DFT results

r²SCAN gives Sr2RhPd3Sb4 (P-4m2) a colour CIELAB (L*) of 74, a colour CIELAB (a*) of 6, a colour CIELAB (b*) of 19 and a colour CIELAB (C*) of 20.

r²SCAN predicts that ScInAl2 (P4/mmm) has an interband ε2 (0.5 eV) of 5.4, an interband ε2 (0.75 eV) of 9.9, an interband ε2 (1 eV) of 15, an interband ε2 (1.25 eV) of 17, an interband ε2 (1.5 eV) of 28 and an interband ε2 (2 eV) of 41.

HSE06 gives CuAs2 (P2_1/c) a theoretical band gap of 1.08 eV.

r²SCAN gives ZrTiAuN (Cmcm) an absorption of a small sphere in water (400 to 700 nm) of 16 μm²/μm³ and an absorption of a small sphere in water (700 to 1350 nm) of 4.8 μm²/μm³.

r²SCAN shifted to the HSE06 gap predicts that SrTiV2O8 (C2/c) has a refractive index at 589 nm (perpendicular to the ab plane) of 2.12, a refractive index at 589 nm (along b) of 2.14 and a refractive index at 589 nm (along a) of 2.16.

r²SCAN+rVV10 predicts that Cs2LaNpSe4 (P-3m1) has an electrons per atom (filled shells, Cs 5p) of 6.0, a band centre from the valence band top (filled shells, Cs 5p) of -9.68 eV, an electrons per atom (filled shells, La 5d) of 1.7, an electrons per atom (filled shells, La 4f) of 0.2, a band centre from the valence band top (filled shells, La 4f) of -2.36 eV and an electrons per atom (filled shells, Np 6d) of 1.9.

r²SCAN gives Ba3SrPu2O9 (C2/m) a formation energy of -3.12 eV/atom.

r²SCAN predicts that Ni3IrGe4 (Pm) has a shear modulus of 74.5 GPa, a Young's modulus of 194 GPa, a Poisson ratio of 0.30, a density of 9.82 g/cm³, a hydrostatic bulk modulus of 159 GPa and a universal anisotropy index of 1.1.

r²SCAN predicts that V11Cr (Cmmm) has a nearest neighbours (V–V) of 2.56 Å and a nearest neighbours (V–Cr) of 2.57 Å.

r²SCAN gives ZnAl2S4 (I-4) a formation energy of -1.20 eV/atom.

r²SCAN with spin–orbit coupling gives Ra3Rh2H12 (P-3m1) a valence spin splitting of 0.00 meV, a valence spin splitting coefficient α of 0.00 eV Å, a conduction spin splitting of 0.00 meV and a conduction spin splitting coefficient α of 0.00 eV Å.

r²SCAN gives CuScSe2 (C2/m) an electron density of states mass of 0.58 m_e, an effective density of conduction states at 300 K of 1.1e+19 per cm³, a distance to the next conduction band of 0.65 eV, a hole mass of 0.53 m_e, a hole density of states mass of 0.86 m_e and an effective density of valence states at 300 K of 2e+19 per cm³.

r²SCAN+rVV10 gives GeTaF7 (P2_1/m) a theoretical least direct gap of 4.91 eV and a theoretical band gap with spin-orbit coupling of 4.79 eV.

HSE06 predicts that La2YTaO7 (Cmcm) has a theoretical least direct gap of 5.13 eV, a theoretical band gap with spin-orbit coupling of 4.91 eV and a theoretical least direct gap with spin-orbit coupling of 5.06 eV.

r²SCAN predicts that ScMg2Hf (P4mm) has a volume of 22.7 Å³/atom.

r²SCAN+U shifted to the HSE06 gap predicts that RbCr3O5 (C2/m) has a refractive index at 589 nm (at 13° from a) of 2.06, a refractive index at 589 nm (at 21° from c) of 2.10 and a refractive index at 589 nm (along b) of 2.16.

r²SCAN predicts that barium iridate (Cmcm) has a states at Fermi level with spin-orbit coupling of 0.37 per eV per atom.

r²SCAN+rVV10 gives In7Br9 (Pa-3) a mean Bader basin volume (In) of 27.2 Å³ and a mean Bader basin volume (Br) of 33.9 Å³.

r²SCAN predicts that Sc4Pd2Cu (R-3m) has an electrons per atom (filled shells, Sc 3d) of 1.8, a band centre from the Fermi level (filled shells, Sc 3d) of -1.92 eV, an electrons per atom (filled shells, Pd 4d) of 9.2, a band centre from the Fermi level (filled shells, Pd 4d) of -3.94 eV, an electrons per atom (filled shells, Cu 3d) of 9.7 and a band centre from the Fermi level (filled shells, Cu 3d) of -3.29 eV.

r²SCAN gives Mg6AlS8 (Fm-3m) a colour CIELAB (L*) of 38, a colour CIELAB (a*) of -2, a colour CIELAB (b*) of -8 and a colour CIELAB (C*) of 8.

r²SCAN predicts that ordered Mg2In0.5Ga0.5 (C2/m) has a bulk modulus of 47 GPa.

r²SCAN predicts that CaP6N12H4 (Cmce) has an electron effective mass of 0.74 m_e.

r²SCAN+rVV10 gives C6H8Br2O2S (P-1) a hole mass (at 6° from a) of 0.68 m_e and a hole mass (at 15° from the normal to the ac plane) of 14 m_e.

r²SCAN predicts that Cs4PtS (P4/mmm) has an energy above hull of 19 meV/atom, a cohesive energy of 2.56 eV/atom, a density of 4.67 g/cm³ and a formation energy with spin-orbit coupling of -0.637 eV/atom.